DFT results

Q: What does DFT-LDA give for orthorhombic ordered RbVBr2.5Cl0.5 (space group Amm2) (remark: not the ground state; doubtful: it includes the strain energy of another functional's geometry)?
A: The excess enthalpy over a mechanical mixture of P63/mmc RbVBr3 and P63/mmc RbVCl3 is 9.829 meV per atom.